Computed values

When a Cr-for-Ni substitution (Cr_Ni) in inverse spinel NiFe2O4 (Imma) (substituted fraction x = 1/4) is calculated with DFT (r2SCAN), the substitution energy is -2.9 eV.

We ran r2SCAN+SOC on the TiTaWAl(110) surface (P4mm) (9.2 Å slab) and found that its work function Φ is 4.9 eV.

We ran DFT (r2SCAN) on the ordered Sn0.25Si0.25Ge0.5(10-10) surface (P-3m1) (d_slab = 7.1 Å, hydrogen termination) and found that its ionization energy is 4.6 eV.

When a neutral Mg-on-Ca antisite (Mg_Ca) (site 2 of 2) in Ca3MgO4 (P4/mmm) (32-atom cell, chemical potentials of the pure elements) is calculated with TM (remark: doubtful: it includes the strain energy of another functional's geometry), the energy of formation is 0.7 eV.

When the half-Heusler ScNiSb(110) surface (8.5 Å slab) is calculated with DFT (r2SCAN), the ionization energy is 3.9 eV.

When TaSi2C3 (I-4m2) is calculated with MS1 (remark: doubtful: it includes the strain energy of another functional's geometry), the E_f is 0.1 eV per atom.

We ran rev-vdW-DF2 on Ni substituting for Fe in FeB4 (Pnnm) (1 in 8) (remark: doubtful: it includes the strain energy of another functional's geometry) and found that its substitution energy is 1.5 eV.

When Cu3Al3SiSe8 (P-4) is calculated with DFT (r2SCAN), the m_e* is 0.21 m0.

When the BiGaO3(11-20) surface (R-3) (10.3 Å slab) is calculated with DFT (PBEsol), the ionization energy is 6.1 eV.

We ran DFT (PBEsol) on a neutral missing Li atom (v_Li) (next to 3 Sb) in ordered Li3As0.5Sb0.5 (P-6m2) (24-atom supercell) and found that its mean outward NN displacement Δr around the defect is -0.099 Å and its largest atomic shift in the host crystal is 0.099 Å.

We ran r2SCAN+D3(BJ)-ATM+SOC on SrAu3Si2 (C2/m) and found that its N(E) within ~0.4 eV of E_F is 0.355 states/eV per atom.

We ran DFT (r2SCAN) on a P-for-Si substitution (P_Si) (site 3 of 6) in ordered Sn0.3Ge0.1Si0.6 (Cm) (substituted fraction x = 1/18) and found that its unit-cell edge length a is 7.136 Å, its length of lattice vector b is 4.118 Å, its cell length c is 16.85 Å, its mean dopant-site bond length (CN = 4) is 2.524 Å and its relative variation of the volume per atom is -0.039 %.